We ran r2SCAN+rVV10 on La substituting for Zr at the 180° domain wall on (100) in ferroelectric orthorhombic (Pca2_1) ZrO<sub>2</sub> (with the tetragonal pattern reversed and the polar layers in register, charge -1, defect at (0, 0, 0) of the non-polar parent's cell, one defect per 51 Å² of wall) and found that its smallest La bond length, most stable domain-wall configuration is 2.23 Å, its La Bader charge at the energetically favored wall site is 2.14 e, its distance from La to its nearest bonded neighbor in the preferred domain is 2.22 Å and its net Bader charge of La in the lower-energy domain is 2.14 e.
We ran r2SCAN+rVV10 on La in place of Hf paired with a vacancy of O at the head-to-tail 90° domain wall on (011) in polar orthorhombic (Pca21) HfO2 (a twin that exchanges b and c, by the operation (a,c,b), charge +1, defect at (0.5, 0, 0.5) and (0.25, -0.25, 0.75) of the non-polar parent's cell, 3-fold O site, one defect per 74 Å² of wall) and found that its smallest La bond length, most stable domain-wall configuration is 2.30 Å, its La Bader charge at the energetically favored wall site is 2.13 e, its distance from La to its nearest bonded neighbor in the preferred domain is 2.18 Å and its net Bader charge of La in the lower-energy domain is 2.11 e.
We ran r2SCAN+rVV10 on La substituting for Hf at the 180° domain wall on (010) in ferroelectric orthorhombic (Pca2_1) Hf<sub>0.5</sub>Zr<sub>0.5</sub>O<sub>2</sub> (with the tetragonal pattern reversed and the polar layers in register, which is locally Pbca, cations ordered in planes that alternate along c, at +1% biaxial strain across the polar axis, charge -1, defect at (0, 0, 0) of the non-polar parent's cell, one defect per 53 Å² of wall) and found that its smallest La bond length, most stable domain-wall configuration is 2.25 Å, its La Bader charge at the energetically favored wall site is 2.14 e, its distance from La to its nearest bonded neighbor in the preferred domain is 2.24 Å and its net Bader charge of La in the lower-energy domain is 2.14 e.